Computed values

formula  symmetry  functional  average Bader charge of Hf [e]  average Bader charge of Cr [e]  average Bader charge of Al [e]
AlCrHf2  P4/mmm  DFT (r2SCAN)  0.87  -0.85  -0.89